First-principles data

ClF3 on clean Rh(111), coverage 1.01 per nm², reacted: split into Cl (on Rh) and 3 × F (on Rh), 3 Cl-F bonds opened
functional: rev-vdW-DF2
shortest bond from adsorbate Cl to surface Rh: 2.43 Å

free-standing (112) slab of tetragonal (P42/nmc) Hf0.5Zr0.5O2 with 8 cation layers, indices based on a 3.6 × 3.6 × 5.2 Å unit cell, alternating Hf/Zr layers, 3 substitution(s) of 2 F for one O per 37 Å² on each side
functional: r2SCAN+rVV10
remark: not checked against measurements
energy of the crystal that it was cut from relative to the bulk monoclinic (P21/c) phase: 94.9 meV per cation

amorphous hydrogenated silicon carbonitride (a-SiCN:H) containing 39 at.% hydrogen (Si36N22C28H54 model), reaction Si-N + HF → Si-F + H-N of one molecule with one Si-N bond, one typical 1.77 Å Si–N bond, bonded neighbours: 1 N and 3 C for the target Si, 3 Si for the outgoing N, whose back-bonds lie at 113° and 119° to the bond
functional: r2SCAN+rVV10
remark: not checked against measurements; the glass is a bond-switching model
energy of the molecule beside the bond before it reacts (relative to the free gas and the empty glass): -0.61 eV

GaAs (F-43m) with Sn on 3.7% of the Ga sites (8.1×10²⁰ cm⁻³), periodic array of neutral dopants, at the undoped r2SCAN lattice, no spin-orbit coupling
functional: TASK on r2SCAN geometries
remark: not checked against measurements
shift of the valence band edge on doping (aligned at the host's cores): -0.037 eV
spectral weight kept by the valence band edge: 100 %
share of the valence band edge on Sn: 1.1 %
shift of the conduction band edge on doping (aligned at the host's cores): -0.130 eV
spectral weight kept by the conduction band edge: 80 %
share of the conduction band edge on Sn: 9.6 %

gas-phase dissociative electron attachment e⁻ + AlMe3(OH2) → AlMe2(OH2) + CH3⁻
functional: PBE0-D3(BJ)//ωB97X-D3(BJ)
remark: not checked against measurements
thermochemical threshold energy at 0 K: 3.58 eV

β-silicon carbide, Ag interstitial migration, path: the lowest for long-range travel, charge +1
functional: r2SCAN
remark: a rival form or path lies close; not checked against measurements
lowest principal value of the saddle's elastic dipole less the ground state's orientation average (positive if it expands the crystal): -12.4 eV
middle principal value of the saddle's elastic dipole less the ground state's orientation average (positive if it expands the crystal): -4.9 eV
highest principal value of the saddle's elastic dipole less the ground state's orientation average (positive if it expands the crystal): 21.0 eV

the reaction Mo(CH2CHCH2)Cp(CO)* → MoCp(CO)* + CH2CHCH2* on Mo(111)
functional: harmonic transition-state theory on RPBE//rev-vdW-DF2
remark: further bonds break past the saddle
log10 of the forward rate constant in s⁻¹ (200 °C): 10.1
log10 of the forward rate constant in s⁻¹ (300 °C): 10.7
log10 of the forward rate constant in s⁻¹ (400 °C): 11.2
log10 of the backward rate constant in s⁻¹ (300 °C, per site at unit coverages): 4.6

an isolated pair of neutral Cr and Bi atoms, lowest electronic state found, relative to the separate atoms
functional: scalar-relativistic PBE0
remark: not checked against measurements; lacks spin-orbit coupling, which matters here
interaction energy (1.1 Å apart): 133.6 eV
interaction energy (1.2 Å apart): 89.71 eV
interaction energy (1.3 Å apart): 59.51 eV
interaction energy (1.4 Å apart): 39.80 eV
interaction energy (1.5 Å apart): 26.36 eV
interaction energy (1.6 Å apart): 17.34 eV